First-principles data

Calculations on a (11-20) slab of MgLaNi2P2 in #164 (5.9 Å thick film) with N12 (remark: doubtful: it includes the strain energy of another functional's geometry) yield a surface energy per unit area of 1.4 J m-2. Calculations on a (100) slab of uranium borocarbide (UBC) in #63 (7.2 Å thick film) with SG4 (remark: doubtful: it includes the strain energy of another functional's geometry) yield a surface energy per unit area of 3.0 J m-2. Calculations on the (0001) surface of VNi3 in P63/mmc (8.2 Å film) with HSE06 (remark: doubtful: it includes the strain energy of another functional's geometry) yield a surface energy per unit area of 2.3 J m-2. Calculations on the (100) surface of AuAg2 in Immm (7.1 Å film) with WC (remark: doubtful: it includes the strain energy of another functional's geometry) yield a surface energy per unit area of 1.2 J m-2. Calculations on a (101) slab of Sc4AgZn in #123 (9.4 Å thick film) with r2SCAN yield a surface energy per unit area of 1.5 J m-2. With optB88-vdW, we obtain for the (010) surface of Sc4FeBi in C2/c (12.4 Å film) (remark: doubtful: it includes the strain energy of another functional's geometry) a surface energy per unit area of 0.8 J m-2. With PET-MAD-S 1.6 (machine-learned potential), we obtain for the (11-20) surface of Sn2AsTe in R3m (8.2 Å film) a surface energy per unit area of 0.4 J m-2. With r²SCAN+D3(BJ), we obtain for a (100) slab of GaAl2N3 in #12 (18.5 Å thick film) a surface energy per unit area of 1.6 J m-2. With LDA, we obtain for the (10-10) surface of Sc3Cu3SiGe2 in P-62m (22.2 Å film) (remark: doubtful: it includes the strain energy of another functional's geometry) a surface energy per unit area of 2.0 J m-2. Calculations on a (100) slab of CsCuF3 in #127 (6.4 Å thick film) with SevenNet-0 (machine-learned potential) yield a surface energy per unit area of 0.2 J m-2. Calculations on a (110) slab of ScHfCo2 in #123 (4.4 Å thick film) with HSE06 (remark: doubtful: it includes the strain energy of another functional's geometry) yield a surface energy per unit area of 2.2 J m-2. Calculations on a (111) slab of Ti6Al2C in #225 (14.1 Å thick film) with LDA (remark: doubtful: it includes the strain energy of another functional's geometry) yield a surface energy per unit area of 2.2 J m-2. Calculations on a (100) slab of FeSb2O6 in #136 (4.7 Å thick film) with r2SCAN yield a surface energy per unit area of 1.3 J m-2. Calculations on a (100) slab of Ru2CoAl3 in #129 (8.3 Å thick film) with HISS (remark: doubtful: it includes the strain energy of another functional's geometry) yield a surface energy per unit area of 2.7 J m-2. Calculations on a (110) slab of Mo5Ir4Ni in #123 (7.7 Å thick film) with r2SCAN yield a surface energy per unit area of 3.2 J m-2. Calculations on a (100) slab of ordered Hg0.5Zn0.5Se in #33 (14.3 Å thick film) with PBEsol yield a surface energy per unit area of 0.2 J m-2. With HSE06, we obtain for a (010) slab of AgHgSI in #19 (7.6 Å thick film) a surface energy per unit area of 0.1 J m-2. With r²SCAN+rVV10, we obtain for a (010) slab of FeSbSe in #14 (12.1 Å thick film) (remark: doubtful: it includes the strain energy of another functional's geometry) a surface energy per unit area of 1.2 J m-2. Calculations on a (001) slab of TiVSi4 in #12 (7.1 Å thick film) with SevenNet-l3i5 (machine-learned potential) yield a surface energy per unit area of 1.7 J m-2. Calculations on a (001) slab of CoTi2S4 in #12 (10.2 Å thick film) with HISS (remark: doubtful: it includes the strain energy of another functional's geometry) yield a surface energy per unit area of 1.7 J m-2. With HSE06, we obtain for a (100) slab of Ti3MoN2 in #12 (12.7 Å thick film) (remark: doubtful: it includes the strain energy of another functional's geometry) a surface energy per unit area of 1.8 J m-2. Calculations on a (11-20) slab of Ni6In2SnSb in #187 (4.1 Å thick film) with r2SCAN yield a surface energy per unit area of 1.1 J m-2. With HISS, we obtain for a (10-10) slab of cadmium cyanamide (CdCN2) in #166 (6.1 Å thick film) (remark: doubtful: it includes the strain energy of another functional's geometry) a surface energy per unit area of 0.7 J m-2. Calculations on the (101) surface of YCuBi2 in P4/nmm (8.1 Å film) with PET-MAD-S 1.6 (machine-learned potential) yield a surface energy per unit area of 0.6 J m-2. Calculations on a (001) slab of Rb2TlBr3 in #71 (21.5 Å thick film) with r2SCAN yield a surface energy per unit area of 0.2 J m-2. With PBEsol, we obtain for a (110) slab of AuSb in #225 (4.0 Å thick film) a surface energy per unit area of 0.8 J m-2. Calculations on a (10-10) slab of TiCu2 in #194 (12.5 Å thick film) with EAM (force field) yield a surface energy per unit area of 1.6 J m-2. Calculations on a (110) slab of TaNiAl2 in #123 (4.0 Å thick film) with HSE03+SOC (remark: doubtful: it includes the strain energy of another functional's geometry) yield a surface energy per unit area of 1.9 J m-2. With r2SCAN, we obtain for the (0001) surface of Pt3In in P63/mmc (6.9 Å film) a surface energy per unit area of 1.4 J m-2. Calculations on the (10-11) surface of Au6Cu7 in R-3m (12.6 Å film) with LDA (remark: doubtful: it includes the strain energy of another functional's geometry) yield a surface energy per unit area of 1.8 J m-2. With LDA, we obtain for a (010) slab of CsC in #62 (7.4 Å thick film) (remark: doubtful: it includes the strain energy of another functional's geometry) a surface energy per unit area of 0.3 J m-2. With r2SCAN, we obtain for a (100) slab of SrCaAg in #107 (9.5 Å thick film) a surface energy per unit area of 0.6 J m-2.